| formula | space group | case | method | remark | result |
|---|---|---|---|---|---|
| BaGa2Ge2(100) surface | I4/mmm, No. 139 | 8.9 Å film | WC | - | density of states within about 0.2 eV of the Fermi energy 0.394 states/eV per atom |
| RhAs3 | Im-3 | Fe substituting for Rh, 1 in 8 | r2SCAN meta-GGA | - | cell parameter a 8.463 Å; average distance from the impurity site to the 6 nearest atoms 2.352 Å; volume change per atom -1.270 % |
| SrYSe2F(100) surface | P4/nmm, No. 129 | 4.1 Å film | DFT (PBEsol) | - | surface energy per unit area 0.5 J/m² |
| Ca2LaBiO6 | R-3, No. 148 | - | SevenNet-l3i5 (machine-learned potential) | - | arithmetic mean of the Voigt and Reuss shear moduli 52.01 GPa; modulus of elasticity (Hill average) 132.8 GPa; C11 186.4 GPa; C12 82.40 GPa; C13 55.55 GPa; C33 147.3 GPa |
| RbTlIn2I3Cl | Pm, No. 6 | - | PET-MAD-S 1.6 (machine-learned potential) | - | atomic volume 43 Å^3/atom |
| MgPd2Cu(110) surface | Fm-3m, No. 225 | 8.6 Å film | r2SCAN+SOC | doubtful: it includes the strain energy of another functional's geometry | surface energy per unit area 1.4 J/m² |
| ScBiSe(110) surface | P4/nmm, No. 129 | 10.8 Å film | r2SCAN meta-GGA | - | average nearest-neighbor distance 2.768 Å; geometric slab thickness excluding atomic radii 8.635 Å; minimum atomic pair distance r_min 2.566 Å |
| La2Fe2O3S2(100) surface | I4/mmm, No. 139 | 3.9 Å film | HSE06 hybrid DFT | - | ionization potential (IP) 5.7 eV |
| LaYAl2 | P4/mmm, No. 123 | - | r2SCAN+rVV10 | - | atomic volume 25 Å^3/atom |
| Y10In3Te3 | P-62m, No. 189 | neutral vacant tellurium site, 32-atom cell | r2SCAN meta-GGA | - | average outward movement of the atoms coordinating the defect site -0.014 Å; maximum displacement of a host atom from its unrelaxed position 0.083 Å |
| U2Co2In | P4/mbm | (100) surface, 14.6 Å film | DFT (PBEsol) | doubtful | largest local magnetic moment (spin contribution) 1.664 Bohr magnetons |
| Li4NbFe3O12 | P2, No. 3 | neutral lithium-on-iron antisite defect (site 3 of 3), 40-atom cell | PBEsol+DMFT | not the ground state | largest local d moment surviving at long times in the paramagnet 2.848 Bohr magnetons; max. instantaneous d moment 3.111 Bohr magnetons |
| WIrCo2(110) surface | Cmcm, No. 63 | 9.1 Å film | HSE06 hybrid DFT | - | calculated E_gap 0.0 eV |
| TaCo7 | Fm-3m, No. 225 | molybdenum substituting for tantalum, 1 in 4 | r2SCAN meta-GGA | - | density of states within about 0.4 eV of the Fermi energy 0.833 states/eV per atom; spin polarisation of the electronic states near the Fermi level -56.74 %; largest local magnetic moment (spin contribution) 2.090 Bohr magnetons |
| ordered SnS0.5Se1.5 | R-3m, No. 166 | nanosheet, 2 layers | HSE06+D3 | - | electron affinity χ 5.3 eV |
| AuSn4Sb3 | Pmn21 | Li substituting for Sn (site 1 of 3), 1 in 16 | HSE06 hybrid DFT | doubtful: it includes the strain energy of another functional's geometry | substitution energy E_sub -0.7 eV |
| Rb2KCu3AsP | R3m, No. 160 | - | DFT (PBEsol) | - | atomic volume 25 Å^3/atom |
| Zr6NbRh5 | Immm, No. 71 | - | DFT (PBEsol) | - | lowest Γ-point phonon frequency excluding acoustic modes (imaginary reported as negative) 78.29 cm⁻¹ |
| VW8 | I4/mmm, No. 139 | - | r2SCAN meta-GGA | - | cell parameter a 9.446 Å; cell length c 3.152 Å; density 17.97 g/cc; average nearest-neighbor distance 2.716 Å; minimum atomic pair distance r_min 2.712 Å |
| BaSbSe2F | P21/c, No. 14 | nanosheet, 2 layers | EV93 | - | electron effective mass m* 0.30 mₑ |
| WTi7Si5Ge3 | Pm, No. 6 | neutral vacant germanium site (next to 2 Ge, 2 Si, 7 Ti and 1 W), 32-atom cell | HISS | - | density of states within about 0.4 eV of the Fermi energy 0.436 states/eV per atom |
| Hf3Ti2S2Se8 | C2/m, No. 12 | neutral sulfur-on-selenium antisite defect (site 3 of 4), 45-atom cell | r2SCANh | - | calculated largest energy gap near the Fermi level 0.761 eV; calculated gap between the highest occupied and lowest unoccupied levels 0.761 eV |
| Sr2In | I4/mmm, No. 139 | - | AM05 | - | density of states within about 0.4 eV of the Fermi energy 0.725 states/eV per atom |
| LaInO | P4/nmm | (100) surface, 6.1 Å film | HSE06 hybrid DFT | doubtful: it includes the strain energy of another functional's geometry | surface energy per unit area 0.7 J/m² |